Calculated properties

DFT-HSE06 gives the (V_O–Ba_Hf) defect complex in monoclinic hafnium oxide (charge +1, spin 1/2, on the O site with 3 Hf at a mean 2.08 Å, about C1 symmetry, nucleus: Hf with 7 O at 2.02 to 2.32 Å, 4.81 Å from the atom with the most spin) (remark: this charge is never the stable one; the isotropic part lacks core polarization) a ¹⁷⁷Hf principal hyperfine coupling constant (smallest in magnitude) of -0.65 MHz, a ¹⁷⁷Hf HFC principal value A_ii (second largest in magnitude) of -0.76 MHz and a principal component of A(¹⁷⁷Hf) with the largest absolute value of -0.81 MHz.